[DFT (PBE)] VPbN2 (#166): E_form = 0.00 eV per atom
[DFT (PBEsol)] Sb2GaAs3 (#44): E_form = 0.01 eV per atom
[DFT (PBE)] BiPSe4 (#63): E_form = -0.05 eV per atom
[optB88-vdW] SnPtAg2 (#216) (remark: doubtful: it includes the strain energy of another functional's geometry): E_form = -0.06 eV per atom
[DFT (r2SCAN)] WZrSi2 (#47) (remark: doubtful: it includes the strain energy of another functional's geometry): E_form = -0.09 eV per atom
[DFT (PBE)] TiFeLiO4 (#5): E_form = -2.20 eV per atom
[MACE-MPA-0 (machine-learned potential)] Sc2In2BN5 (R3m): E_form = -0.30 eV per atom
[PW91] PdGe (F-43m) (remark: doubtful: it includes the strain energy of another functional's geometry): E_form = -0.02 eV per atom
[PET-OMAD-S (machine-learned potential)] SnSi3C2Ge2 (Cm): E_form = 0.19 eV per atom
[DFT (PBEsol)] Al2InSc3N6 (#8): E_form = -1.36 eV per atom
[PBE+U] CrLiCs2F6 (#164): E_form = -3.14 eV per atom
[DFT (PBE)] In3Ag3Li2 (#8): E_form = -0.19 eV per atom
[DFT (PBE)] ordered CGe0.5Si2.5 (#35): E_form = 0.31 eV per atom
[SCAN] NbK3O8 (#121) (remark: doubtful: it includes the strain energy of another functional's geometry): E_form = -1.61 eV per atom
[DFT (PBEsol)] InB2P3 (#146) (remark: doubtful: it includes the strain energy of another functional's geometry): E_form = 0.04 eV per atom
[PBEsol+D3(BJ)] In2Ga3Al3N8 (Pm) (remark: doubtful: it includes the strain energy of another functional's geometry): E_form = -0.74 eV per atom